First-principles data

With r2SCAN meta-GGA, we obtain for Co2ZrSc2 in C2/c, no. 15 a net magnetic moment of 0.00 μB per atom.

With r2SCAN meta-GGA, we obtain for Ir3Ni4 in I4/mmm, no. 139 a net magnetic moment of 0.00 μB per atom.